DFT results

graphite (C) (space group P63/mmc), +1% (0001) biaxial strain, out-of-plane dimension fixed
functional: GFN1-xTB (tight binding)
energy relative to the unstrained cell: 7.785 meV/atom
mean in-plane stress, positive in tension: 14.22 GPa

HfSnS3Se (space group Cm)
functional: DFT-PBE
remark: doubtful
density of states within about 0.2 eV of the Fermi level: 0.103 states/eV per atom

TaNbO5 (space group Cm)
functional: DFT-r2SCAN
calculated band gap: 2.60 eV

ZrWO5 (space group I4mm), under 2.5 GPa
functional: DFT (LDA)
lattice constant a: 5.260 Å
lattice constant c: 9.560 Å
density: 4.459 g/cm³
mean distance to the nearest neighbour: 1.854 Å
shortest distance from Zr to its first shell of neighbours: 1.980 Å
longest distance from Zr to its first shell of neighbours: 2.001 Å